Simulation summary

## orthorhombic Ga4N3As (space group Pmm2)
HSE12s results
computed band gap: 0.00 eV

## tetragonal Ti3Nb3C4N2 (space group P4mm)
r2SCAN results
density: 6.538 g/cm³
mean distance to the nearest neighbour: 2.170 Å
lattice constant a: 3.103 Å
lattice constant c: 13.15 Å
mean distance from the Nb site to its 6 nearest neighbours: 2.193 Å